DD-PBE0 on HSE06 geometries gives a hafnium-site vacancy (VHf) in monoclinic HfO2 (charge -3, spin 1/2, about C1 symmetry, nucleus: Hf with 7 O at 2.05 to 2.25 Å, 4.05 Å from the atom with the most spin) (remark: this charge is never the stable one; the isotropic part lacks core polarization) a ¹⁷⁷Hf Fermi contact hyperfine interaction of 11.8 MHz and a dipolar ¹⁷⁷Hf hyperfine coupling constant T (A∥ = a_iso + 2T) of 2.56 MHz.